First-principles data

Crystal & Symmetry & System & Theory & avg. 1NN radial relaxation around the defect (+ outward, − inward) [Å] & Displacement d_max of the most displaced host atom [Å] \\
\hline
SnMg2GeO6 & R3 & V_Mg⁰ (site 1 of 2), supercell of 40 atoms & DFT-PBE & 0.121 & 0.216 \\
antiperovskite Sc3AlC & Pm-3m & neutral C-on-Al antisite, 40-atom cell & DFT-PBE & -0.003 & 0.117 \\